DFT-PBEsol gives neutral antisite Fe on the Pt sublattice (Fe_{Pt}) (site 1 of 2) in FePt₃ (I4/mmm) (in the iron-rich limit, using a cell of 32 atoms) a formation enthalpy of -0.53 eV.
DFT-r2SCAN predicts that a neutral missing Y atom (v_{Y}) (site 1 of 2) in GaTe₅Y₆ (C2/m) (pure-element reservoirs, 36-atom supercell) has a formation enthalpy of 1.53 eV.
BEEF-vdW gives a neutral Np vacancy in Np3Se4 (I-43d) (28-atom cell, Np-rich) (remark: doubtful: it includes the strain energy of another functional's geometry) a formation enthalpy of 1.39 eV.
DFT-r2SCAN predicts that a neutral Co vacancy (site 1 of 3) in Mn6Co5Pt (Immm) (24-atom cell, from the pure elements) has a formation enthalpy of 2.20 eV.
DFT-HSE06 predicts that a neutral missing N atom (v_{N}) (next to 1 Mg and 3 Sc) in MgN₈Sc₆Sn (P4̄2m) (pure-element reservoirs, 32-atom supercell) has a formation enthalpy of 3.95 eV.
DFT-HSE06 predicts that a neutral missing Hf atom (v_{Hf}) (site 2 of 2) in Hf₃N₆Sc₂Y (C2/m) (pure-element reservoirs, 36-atom supercell) (remark: doubtful: it includes the strain energy of another functional's geometry) has a formation enthalpy of 3.38 eV.
DFT-PBEsol gives a neutral missing Ga atom (v_{Ga}) (next to 3 Ga, 2 Pt and 4 Zr) in Ga₂PtZr (Pnma) (pure-element reservoirs, 32-atom supercell) a formation enthalpy of 2.23 eV.
r²SCAN-L gives the neutral H interstitial (Hᵢ) in InPt₃ (C2/m) (in the indium-rich limit, using a cell of 32 atoms) (remark: doubtful: it includes the strain energy of another functional's geometry) a formation enthalpy of 0.43 eV.